{"compound": "interface between Sn(100) and B-ended ScB2(0001)", "method": "r2SCAN+rVV10", "work of separation [J/m^2]": 2.39, "work of adhesion (limited to the metal's work of cohesion) [J/m^2]": 1.19, "contact angle (CA) [degrees]": 0, "equilibrium interface separation deq [angstrom]": 2.20}
{"compound": "Pm-3m CuAu3(111) on R-3m Bi2Se3(0001)", "method": "r2SCAN+rVV10", "remark": "this method failed a lab check: work of separation", "work of separation [J/m^2]": 0.63}
{"compound": "P6/mmm ThNi2(10-11) on P63mc GaN(10-10)", "method": "r2SCAN+rVV10", "remark": "this method failed a lab check: work of separation", "work of separation [J/m^2]": 2.99}
{"compound": "Im-3m Nb(100) on Fm-3m NdS(100)", "method": "r2SCAN+rVV10", "work of separation [J/m^2]": 1.93, "smallest cross-interface atomic separation [angstrom]": 2.51, "contact potential Vc [eV]": 1.67}
{"compound": "orthorhombic La2TiO5(001) with a monoclinic SrNb2O6(010) overlayer", "method": "r2SCAN+rVV10", "work of separation [J/m^2]": 1.46, "smallest cross-interface atomic separation [angstrom]": 1.94, "interfacial dipole [eV]": 0.78}
{"compound": "interface between In(101) and NbSi2(11−21)", "method": "r2SCAN+rVV10", "work of separation [J/m^2]": 1.79, "work of adhesion (limited to the metal's work of cohesion) [J/m^2]": 1.03, "contact angle (CA) [degrees]": 0, "equilibrium interface separation deq [angstrom]": 2.14}
{"compound": "cubic Ca3BiN(110) with a cubic GaP(110) overlayer", "method": "r2SCAN+rVV10", "work of separation [J/m^2]": 0.67, "smallest cross-interface atomic separation [angstrom]": 2.73, "interfacial dipole [eV]": 2.06}
{"compound": "fcc Pb(111) with a trigonal Ta2C(0001) overlayer", "method": "r2SCAN+rVV10", "work of separation [J/m^2]": 2.68, "smallest cross-interface atomic separation [angstrom]": 2.84, "contact potential Vc [eV]": 1.43}
{"compound": "interface between Sb(0001) and WB(112)", "method": "r2SCAN+rVV10", "work of separation [J/m^2]": 1.22, "work of adhesion (limited to the metal's work of cohesion) [J/m^2]": 0.60, "contact angle (CA) [degrees]": 0, "equilibrium interface separation deq [angstrom]": 2.30}
{"compound": "tetragonal AgInS2(103) with a tetragonal CuInSe2(103) overlayer, lattice match 3", "method": "r2SCAN+rVV10", "work of separation [J/m^2]": 1.52, "min. cross-interface atomic distance [angstrom]": 2.28, "interfacial dipole [eV]": -0.63}
{"compound": "I-42d CuAlSe2(101) on I-42d AgGaS2(101), fit 3", "method": "r2SCAN+rVV10", "work of separation [J/m^2]": 0.60, "min. cross-interface atomic distance [angstrom]": 2.17, "interfacial dipole [eV]": -0.03}
{"compound": "Pnma LaYO3(100) on P-43m Cu3TaTe4(110)", "method": "r2SCAN+rVV10", "work of separation [J/m^2]": 0.94, "smallest cross-interface atomic separation [angstrom]": 1.87, "interfacial dipole [eV]": -0.29}
{"compound": "P-4m2 InGaSb2(100) [zincblende (110)] on Pmc21 ScAlN2(100) [wurtzite (11-20)]", "method": "r2SCAN+rVV10", "work of separation [J/m^2]": 0.89, "smallest cross-interface atomic separation [angstrom]": 1.96, "interfacial dipole [eV]": 2.56}
{"compound": "antiperovskite K3AuO(110) with a cubic Y2O3(110) overlayer", "method": "r2SCAN+rVV10", "work of separation [J/m^2]": 1.10, "smallest cross-interface atomic separation [angstrom]": 2.17, "interfacial dipole [eV]": 2.59}
{"compound": "cubic Si(110) with a trigonal Mg3Nb6O11(11-20) overlayer", "method": "r2SCAN+rVV10", "work of separation [J/m^2]": 1.82, "smallest cross-interface atomic separation [angstrom]": 1.67, "interfacial dipole [eV]": -1.09}
{"compound": "interface between Pt(111) and CaF2(110)", "method": "r2SCAN+rVV10", "remark": "this method failed a lab check: a work of adhesion's change between two substrates", "work of separation [J/m^2]": 0.58, "work of adhesion (limited to the metal's work of cohesion) [J/m^2]": 0.58, "contact angle (CA) [degrees]": 136}